Calculated properties

formula & space group & system & functional & lattice thermal conductivity [W/(m K)] & isotopically pure lattice thermal conductivity [W/(m K)] & lattice thermal conductivity in 100 nm grains [W/(m K)] & lattice thermal diffusivity [mm²/s] & isochoric heat capacity [MJ/(m³ K)] & heat capacity weighted anharmonic linewidth percent of frequency \\
\hline
nickel gallium fluoride (NiGaF$_6$) & R$\bar{3}$, rhombohedral & calculated at 600 K & r²SCAN+U & 5.3 & 5.3 & 4.5 & 1.5 & 3.45 & 5.0 \\